First-principles data

Task: estimate the PBEsol result for In2AlAsSb2 (I-4m2) (+3% (001) biaxial strain).
Answer: ΔE vs. the undeformed cell 11.02 meV/atom and average in-plane stress (σ_xx + σ_yy)/2 (tensile > 0) 1.870 GPa